{"compound": "GeHf2O8Si", "space_group": "I-4, No. 82", "system": "Ge_Hf⁰ defect (site 2 of 2), 24-atom cell, chemical potentials of the pure elements", "method": "SevenNet-l3i5 (machine-learned potential)", "formation energy E_f [eV]": 8.43}
{"compound": "zinc-blende HfC", "space_group": "F-43m", "system": "neutral C interstitial, 32-atom cell, C-rich", "method": "DFT-PBEsol", "formation energy E_f [eV]": 1.07}
{"compound": "Pt2Se6Sn", "space_group": "R-3, No. 148", "system": "Pt_Se⁰ defect, 36-atom cell, chemical potentials of the pure elements", "method": "PET-MAD-S 1.6 (machine-learned potential)", "remark": "doubtful: it includes the strain energy of another functional's geometry", "formation energy E_f [eV]": 1.16}
{"compound": "C3Ge2Si7", "space_group": "Cm, No. 8", "system": "V_Si⁰ defect (site 7 of 7), 36-atom cell, chemical potentials of the pure elements", "method": "MACE-MPA-0 (machine-learned potential)", "formation energy E_f [eV]": 2.66}
{"compound": "BiBr2F2Na", "space_group": "P4mm, No. 99", "system": "V_Na⁰ defect, +2% biaxial (001) strain, 24-atom supercell, elemental reference states", "method": "DFT (LDA)", "remark": "doubtful: it includes the strain energy of another functional's geometry", "formation energy E_f [eV]": 4.83}
{"compound": "Ba2O6SnZr", "space_group": "Fm-3m, No. 225", "system": "Sn_Zr⁰ defect, 40-atom cell, chemical potentials of the pure elements", "method": "AM05", "remark": "doubtful: it includes the strain energy of another functional's geometry", "formation energy E_f [eV]": 5.45}
{"compound": "MgC4H4O4", "space_group": "C2, No. 5", "system": "V_O⁰ defect (site 1 of 2), 26-atom cell, chemical potentials of the pure elements", "method": "DFT-PBEsol", "formation energy E_f [eV]": 4.96}
{"compound": "HfO8Ti3", "space_group": "P-4m2, No. 115", "system": "V_Ti⁰ defect (site 2 of 2), 48-atom cell, chemical potentials of the pure elements", "method": "DFT-PBE", "formation energy E_f [eV]": 15.09}